Simulation summary

Task: estimate the PBE result for B2 Ni5 Sc3 [P4/mbm].
Answer: net magnetic moment μ 0.00 Bohr magnetons per atom

Q: What does r²SCAN give for Cu1 Li1 Mn1 O2 [Pnma]?
A: The net magnetic moment μ is 0.99 Bohr magnetons per atom.

Task: estimate the PBEsol result for CrNbCSi [R3m].
Answer: net magnetic moment μ 0.10 Bohr magnetons per atom

Task: estimate the r²SCAN result for Ag2 Co1 F7 V1 [Imma].
Answer: net magnetic moment μ 0.09 Bohr magnetons per atom

Task: estimate the PBE result for Co2 Mn1 Ru1 Si2 [P-3m1].
Answer: net magnetic moment μ 0.83 Bohr magnetons per atom

Task: estimate the r²SCAN result for K2 Na1 Ni2 O4 [C2/c].
Answer: net magnetic moment μ 0.11 Bohr magnetons per atom

Task: estimate the LDA result for Cd1 Mn1 O2 [R-3m] (at 5 GPa).
Answer: net magnetic moment μ 1.24 Bohr magnetons per atom

Task: estimate the optB88-vdW result for Fe5 Mn4 Pt1 [P4/mmm].
Answer: net magnetic moment μ 1.44 Bohr magnetons per atom

Q: What does BLYP give for Ag2 Ga1 Te4 V1 [I-4] (+2% uniaxial strain along [001])?
A: The net magnetic moment μ is 0.25 Bohr magnetons per atom.

Task: estimate the PBE result for Hf1 Nb1 O8 Ti1 Zr1 [I-4] (+1.2% biaxial strain in the (001) plane).
Answer: net magnetic moment μ 0.04 Bohr magnetons per atom

Q: What does PBE give for Mn1 Te2 Zn1 [Cm]?
A: The net magnetic moment μ is 0.00 Bohr magnetons per atom.

Q: What does PBE+U give for Fe3Co3O8 [R-3m]?
A: The net magnetic moment μ is 0.64 Bohr magnetons per atom.

Task: estimate the PBEsol result for Fe2 Ni5 Pt1 [P4/mmm] (+1% uniaxial strain along [001]).
Answer: net magnetic moment μ 1.17 Bohr magnetons per atom

Q: What does r2SCAN+rVV10 give for MnAg [Pm-3m] (remark: not the ground state)?
A: The net magnetic moment μ is 2.15 Bohr magnetons per atom.

Task: estimate the PBEsol result for O8 Ti3 V1 [Cm] (+2% biaxial strain in the (001) plane).
Answer: net magnetic moment μ 0.08 Bohr magnetons per atom

Task: estimate the PBE result for MoCr3O8 [P2/m] (-2.4% uniaxial strain along [001], other dimensions held).
Answer: net magnetic moment μ 0.59 Bohr magnetons per atom

Task: estimate the PBE result for B1 Re2 V3 [P4_132].
Answer: net magnetic moment μ 0.00 Bohr magnetons per atom

Q: What does PBE+D3(BJ) give for WVS4 [P-6m2] (-1% biaxial strain in the (0001) plane)?
A: The net magnetic moment μ is 0.12 Bohr magnetons per atom.

Task: estimate the PBE result for Rh2Cu [I4/mcm].
Answer: net magnetic moment μ 0.55 Bohr magnetons per atom

Task: estimate the PBE result for Mo1 Ni1 Si1 [F-43m] (on the lattice of NbNiSi).
Answer: net magnetic moment μ 0.55 Bohr magnetons per atom

Q: What does r²SCAN give for Ga1 Mn3 [Pm-3n] (+1% uniaxial strain along [111], other dimensions held)?
A: The net magnetic moment μ is 2.90 Bohr magnetons per atom.
In experiments on unstrained Ga1 Mn3 (D0_22, I4/mmm), the saturation moment per atom is 0.1 μB.

Q: What does r²SCAN give for Na2 Ni1 O7 Re2 [Cmcm]?
A: The net magnetic moment μ is 0.00 Bohr magnetons per atom.

Task: estimate the r²SCAN result for CrP [P63/mmc] (on the lattice of CrAs).
Answer: net magnetic moment μ 1.40 Bohr magnetons per atom

Task: estimate the PBE+D3(BJ) result for 1T-VTe2 (+2% uniaxial strain along [0001]).
Answer: net magnetic moment μ 0.24 Bohr magnetons per atom